a (01-12)-oriented KAuIn2S4 surface [#164] was studied in r²SCAN+rVV10, where its ionization potential (IP) equals 5.32 eV.